Computed values

| compound | case | theory | remark | result |
|---|---|---|---|---|
| freestanding (100)-oriented cubic Fm-3m ZrO$_2$ thin film with a thickness of 2 cation layers | bare, held to its symmetry | r²SCAN+rVV10 | not checked against measurements; keeps its phase only while its symmetry is held | mean bond length of O bound to 2 cations (at the surface) 2.10 Å; mean Bader charge of O bound to 2 cations (at the surface) -1.25 e |
| unsupported (010) nanosheet comprising 2 cationic layers of antipolar Pbca-Hf$_{0.5}$Zr$_{0.5}$O$_2$ | indexed on a 10.0 × 5.2 × 5.1 Å cell, Hf and Zr in alternate planes, bare | r²SCAN+rVV10 | not checked against measurements; the film left that phase as it relaxed, and what it became depends on the search | mean bond length of O bound to 2 cations (at the face with the lower vacuum level) 1.95 Å; mean Bader charge of O bound to 2 cations (at the face with the lower vacuum level) -1.21 e; mean bond length of O bound to 4 cations (at the face with the lower vacuum level) 2.19 Å; mean Bader charge of O bound to 4 cations (at the face with the lower vacuum level) -1.36 e |